With DFT-r2SCAN, we obtain for B substituting for C (site 2 of 4) in TiSi6C7 (Imm2) (14.3% B) a lattice constant a of 3.091 Å, a b-axis lattice constant of 22.14 Å, a lattice parameter c of 4.526 Å, an average distance from the dopant site to its 4 nearest neighbors of 2.021 Å and an atomic volume change ΔΩ/Ω$_0$ of 3.258 %.
With DFT-r2SCAN, we obtain for zinc metasilicate (Ibam, No. 72) a lattice constant a of 9.358 Å, a b-axis lattice constant of 10.86 Å and a lattice parameter c of 5.475 Å.
With DFT-PBEsol, we obtain for Co-site Cu in Mn$_2$CoAl$_2$B$_2$ (Cmmm, No. 65) (1 out of 5) a lattice constant a of 2.856 Å, a b-axis lattice constant of 16.73 Å, a lattice parameter c of 2.817 Å, an average distance from the dopant site to its 8 nearest neighbors of 2.464 Å and an atomic volume change ΔΩ/Ω$_0$ of 0.689 %.
Calculations on Sc-site As in thortveitite (scandium disilicate) (1 out of 8) with DFT-PBEsol yield a lattice constant a of 6.515 Å, a b-axis lattice constant of 8.504 Å, a lattice parameter c of 4.671 Å, an average distance from the dopant site to its 6 nearest neighbors of 2.162 Å and an atomic volume change ΔΩ/Ω$_0$ of 0.341 %.
With DFT-r2SCAN, we obtain for Al-site Fe in C38-type manganese aluminum germanide (1 out of 8) a lattice constant a of 3.839 Å, a lattice parameter c of 6.004 Å, an average distance from the dopant site to its 9 nearest neighbors of 2.635 Å and an atomic volume change ΔΩ/Ω$_0$ of -0.585 %.
With DFT-r2SCAN, we obtain for Hf substituting for Ti (site 1 of 2) in hexagonal BaTiO3 (P63/mmc) (1 in 6) a lattice constant a of 5.771 Å, a lattice parameter c of 14.10 Å, an average distance from the dopant site to its 6 nearest neighbors of 2.077 Å and an atomic volume change ΔΩ/Ω$_0$ of 2.599 %.
With DFT-r2SCAN, we obtain for Y$_6$Sb$_2$As$_3$Te (P$\bar{1}$, No. 2) a lattice constant a of 4.231 Å, a b-axis lattice constant of 8.529 Å and a lattice parameter c of 9.513 Å.
With DFT-r2SCAN, we obtain for P-site Ge (next to 4 Ga) in ordered In$_{0.125}$Ga$_{0.875}$P (I$\bar{4}$m2, No. 119) (1 out of 16) a lattice constant a of 7.792 Å, a lattice parameter c of 11.11 Å, an average distance from the dopant site to its 4 nearest neighbors of 2.432 Å and an atomic volume change ΔΩ/Ω$_0$ of 0.788 %.
Calculations on Hf$_{10}$VSnSb$_4$ (C2, No. 5) with DFT-r2SCAN yield a lattice constant a of 12.35 Å, a b-axis lattice constant of 11.01 Å and a lattice parameter c of 5.602 Å.
Calculations on Co$_4$PtNiAl$_2$ (C2/m, No. 12) with DFT-PBEsol yield a lattice constant a of 8.126 Å, a b-axis lattice constant of 3.587 Å and a lattice parameter c of 7.110 Å.
With DFT-r2SCAN, we obtain for vanadium-site Fe in Fr$_2$VBr$_6$ (Fm$\bar{3}$m, No. 225) (1 out of 4) a lattice constant a of 10.90 Å, an average distance from the dopant site to its 6 nearest neighbors of 2.556 Å and an atomic volume change ΔΩ/Ω$_0$ of 0.101 %.
Calculations on Ba2PdCuP2 (P-6m2) with DFT-r2SCAN yield a lattice constant a of 4.200 Å and a lattice parameter c of 9.379 Å.
With DFT-r2SCAN, we obtain for SrMg$_4$La$_5$ (P4/mmm, No. 123) a lattice constant a of 4.017 Å and a lattice parameter c of 21.41 Å.
With DFT-r2SCAN, we obtain for La$_2$Cu$_4$AlSn$_3$ (C222, No. 21) a lattice constant a of 6.204 Å, a b-axis lattice constant of 6.207 Å and a lattice parameter c of 10.73 Å.
With DFT-r2SCAN, we obtain for Zn-site Au (site 1 of 2) in willemite (zinc silicate) (1 out of 12) a lattice constant a of 14.13 Å, a lattice parameter c of 9.333 Å, an average distance from the dopant site to its 4 nearest neighbors of 2.204 Å and an atomic volume change ΔΩ/Ω$_0$ of 1.222 %.
Calculations on Sn-site Ge (site 1 of 3) in ordered Sn$_{1.5}$Si$_{5.5}$C (P3m1, No. 156) (1 out of 9) with DFT-r2SCAN yield a lattice constant a of 3.795 Å, a lattice parameter c of 25.32 Å, an average distance from the dopant site to its 4 nearest neighbors of 2.343 Å and an atomic volume change ΔΩ/Ω$_0$ of -1.105 %.